U2O2Te in I4/mmm | HSE | calculated least direct gap: 0.69 eV
K2AuTlO in P21/m | HSE | calculated least direct gap: 1.01 eV | calculated band gap with spin-orbit coupling: 0.32 eV | calculated least direct gap with spin-orbit coupling: 0.97 eV
triclinic CrO4P in P-1, #2 | HSE | calculated least direct gap: 3.64 eV
rhombohedral AgF12K6 in R-3, #148 | HSE | calculated least direct gap: 2.34 eV
orthorhombic KMg4O12P3 in Pnnm, #58 | HSE | calculated least direct gap: 7.00 eV | calculated band gap with spin-orbit coupling: 7.00 eV
scheelite-type AsO4Y | HSE | calculated least direct gap: 6.14 eV | calculated band gap with spin-orbit coupling: 6.14 eV
triclinic C6H9NO7S in P-1, #2 | HSE | calculated least direct gap: 4.23 eV | calculated band gap with spin-orbit coupling: 4.23 eV
tetragonal AlBeGaSe4 in I-4, #82 | HSE | calculated least direct gap: 3.31 eV | calculated band gap with spin-orbit coupling: 3.06 eV | calculated least direct gap with spin-orbit coupling: 3.17 eV
monoclinic AcBrN2Pu in P21/m, #11 | r²SCAN | calculated least direct gap: 0.85 eV | calculated band gap with spin-orbit coupling: 0.61 eV
CaLaCuS3 in Pnma | r²SCAN | calculated least direct gap: 1.82 eV
monoclinic Cu2S3Sr2 in C2/m, #12 | r²SCAN | calculated least direct gap: 1.52 eV
LaTeCl in Pnma | HSE | calculated least direct gap: 1.54 eV | calculated band gap with spin-orbit coupling: 1.33 eV | calculated least direct gap with spin-orbit coupling: 1.33 eV
orthorhombic CsCuGd2S3Se in Cmcm, #63 | HSE | calculated least direct gap: 2.11 eV
K3BiPu2Se6 in C2/m | r2SCAN+rVV10 | calculated least direct gap: 0.89 eV
monoclinic AgBiSe3Sn in P21/m, #11 | HSE | calculated least direct gap: 1.39 eV | calculated band gap with spin-orbit coupling: 0.91 eV | calculated least direct gap with spin-orbit coupling: 1.02 eV
monoclinic Au2Br6Ge in C2/c, #15 | r2SCAN+rVV10 | calculated least direct gap: 1.46 eV | calculated band gap with spin-orbit coupling: 1.40 eV